C12H16CaK2N12O16 in C2/m | r²SCAN+rVV10 | C44: 2.2 GPa | C55: 27.2 GPa | C66: 2.7 GPa | C15: 21.5 GPa | C25: 11.0 GPa | C35: 11.1 GPa
Na2Th(PO4)2 in C2/c | r²SCAN (remark: elastically unstable) | C44: 3.5 GPa | C55: 19.8 GPa | C66: 17.2 GPa | C15: -3.3 GPa | C25: 9.2 GPa | C35: 10.5 GPa
HfMn3Rh4 in Im-3m | r²SCAN | C11: 279 GPa | C12: 137 GPa | C44: 98.7 GPa
Ca3Ni4Si4 in I-43m | r²SCAN | C11: 186 GPa | C12: 63.2 GPa | C44: 50.8 GPa